Simulation summary

## CaMgCu2P2 (P-3m1), (0001) surface
r²SCAN+rVV10 results
electron work function: 2.3 eV

## BaCaPd4Si4 (Pmma), (013) surface plane
DFT-r2SCAN results
electron work function: 3.5 eV